Ca-Ir-Sn compound Ca$_{3}$Ir$_{2}$Sn$_{2}$ [Pbcm, No. 57] by r2SCAN+rVV10, with independent particles => film k at 248 nm 1.62, Re(ñ) of the film at 248 nm 1.70
Bi [Im$\bar{3}$m, No. 229] by r2SCAN, with independent particles => film k at 248 nm 2.32, Re(ñ) of the film at 248 nm 0.46
Rb-Tl-Bi compound Rb$_{3}$Tl$_{7}$Bi$_{4}$ [C2/m, No. 12] by r2SCAN+rVV10, with independent particles => film k at 248 nm 2.06, Re(ñ) of the film at 248 nm 0.95
Cs2U3O8(TeO3)2 [P-1] by r2SCAN with the gap of HSE06, with independent particles => film k at 248 nm 0.45, Re(ñ) of the film at 248 nm 2.13
bismuth cobalt iron oxide Bi$_{2}$CoFeO$_{6}$ [P4mm, No. 99] by r2SCAN with the gap of HSE06, with independent particles => film k at 248 nm 0.77, Re(ñ) of the film at 248 nm 2.72
fcc Co by r2SCAN, with independent particles => film k at 248 nm 2.24, Re(ñ) of the film at 248 nm 0.89
1T-SiTe$_{2}$ by r2SCAN, with independent particles => film k at 248 nm 3.07, Re(ñ) of the film at 248 nm 1.96
grattarolaite (Fe$_{3}$O$_{3}$(PO$_{4}$)) by r2SCAN+U with the gap of HSE06, with independent particles => film k at 248 nm 0.96, Re(ñ) of the film at 248 nm 2.31
rubidium barium iridium oxide RbBa$_{2}$IrO$_{6}$ [P2$_{1}$/c, No. 14] by r2SCAN, with independent particles => film k at 248 nm 0.02, Re(ñ) of the film at 248 nm 1.98
Y-Cu-Al compound YCu$_{4}$Al$_{2}$ [I4/mmm, No. 139] by r2SCAN, with independent particles => film k at 248 nm 2.32, Re(ñ) of the film at 248 nm 1.32
Nd-Cu-Ag compound NdCuAg [C2/m, No. 12] by r2SCAN, with independent particles => film k at 248 nm 1.74, Re(ñ) of the film at 248 nm 1.41
barium palladium silicide Ba$_{2}$PdSi$_{3}$ [Fmmm, No. 69] by r2SCAN, with independent particles => film k at 248 nm 1.77, Re(ñ) of the film at 248 nm 1.80
scandium cobalt silicide ScCoSi [Pnma, No. 62] by r2SCAN, with independent particles => film k at 248 nm 2.12, Re(ñ) of the film at 248 nm 2.21
Pd-Bi compound PdBi [P6$_{3}$/mmc, No. 194] by r2SCAN, with independent particles => film k at 248 nm 1.87, Re(ñ) of the film at 248 nm 1.34
titanium tantalum nitride TiTaN [P3m1, No. 156] by r2SCAN, with independent particles => film k at 248 nm 2.21, Re(ñ) of the film at 248 nm 2.20
iron rhodium silicide Fe$_{2}$Rh$_{5}$Si [Pbam, No. 55] by r2SCAN, with independent particles => film k at 248 nm 2.37, Re(ñ) of the film at 248 nm 1.42
praseodymium nickel indium boride Pr$_{4}$Ni$_{2}$InB$_{6}$ [R$\bar{3}$m, No. 166] by r2SCAN, with independent particles => film k at 248 nm 2.24, Re(ñ) of the film at 248 nm 1.97
rubidium vanadium oxide Rb$_{2}$V$_{3}$O$_{8}$ [P4bm, No. 100] by r2SCAN+U with the gap of HSE06, with independent particles => film k at 248 nm 0.14, Re(ñ) of the film at 248 nm 2.33
Sc-Ir-Ga compound Sc$_{2}$IrGa$_{8}$ [P4/mmm, No. 123] by r2SCAN+rVV10, with independent particles => film k at 248 nm 2.88, Re(ñ) of the film at 248 nm 1.69
Sc$_{5}$GeTe$_{4}$ [I4/m, No. 87] by r2SCAN+rVV10, with independent particles => film k at 248 nm 1.95, Re(ñ) of the film at 248 nm 2.22
sodium iron oxide NaFeO$_{2}$ [P6$_{3}$/mmc, No. 194] by r2SCAN+U with the gap of HSE06, with independent particles => film k at 248 nm 0.75, Re(ñ) of the film at 248 nm 2.38
Mg-Rh-Bi compound MgRhBi [Cmcm, No. 63] by r2SCAN+rVV10, with independent particles => film k at 248 nm 2.65, Re(ñ) of the film at 248 nm 1.83
barium tin iridium oxide Ba$_{2}$SnIrO$_{6}$ [Fm$\bar{3}$m, No. 225] by r2SCAN, with independent particles => film k at 248 nm 0.55, Re(ñ) of the film at 248 nm 2.52
calcium iridium oxide Ca$_{2}$Ir$_{2}$O$_{7}$ [Fd$\bar{3}$m, No. 227] by r2SCAN, with independent particles => film k at 248 nm 1.08, Re(ñ) of the film at 248 nm 1.77
zinc vanadium oxide Zn$_{2}$V$_{4}$O$_{9}$ [P$\bar{1}$, No. 2] by r2SCAN+U with the gap of HSE06, with independent particles => film k at 248 nm 0.82, Re(ñ) of the film at 248 nm 2.51
orthorhombic NdCoO$_{3}$ [Pnma, No. 62] by r2SCAN with the gap of HSE06, with independent particles => film k at 248 nm 0.92, Re(ñ) of the film at 248 nm 2.25
copper magnesium vanadium oxide CuMgVO$_{4}$ [Cmcm, No. 63] by r2SCAN with the gap of HSE06, with independent particles => film k at 248 nm 0.96, Re(ñ) of the film at 248 nm 2.21
V-Fe-Ga compound V$_{4}$FeGa [C2/m, No. 12] by r2SCAN, with independent particles => film k at 248 nm 2.78, Re(ñ) of the film at 248 nm 1.48
CuCd(AsO$_{4}$)(OH) [Pnma, No. 62] by r2SCAN+U with the gap of HSE06, with independent particles => film k at 248 nm 0.28, Re(ñ) of the film at 248 nm 2.20
Cu-Ag compound Cu$_{3}$Ag$_{2}$ [P4/nmm, No. 129] by r2SCAN, with independent particles => film k at 248 nm 1.67, Re(ñ) of the film at 248 nm 1.40
titanium iron arsenide TiFeAs [P$\bar{6}$2m, No. 189] by r2SCAN, with independent particles => film k at 248 nm 1.94, Re(ñ) of the film at 248 nm 2.46
VCo [Pm-3m] by r2SCAN, with independent particles => film k at 248 nm 3.28, Re(ñ) of the film at 248 nm 1.38